GGA-PBEsol gives Na2TiMoO6 in P4/mmm a density of states within about 0.2 eV of the Fermi level of 0.082 states/eV per atom.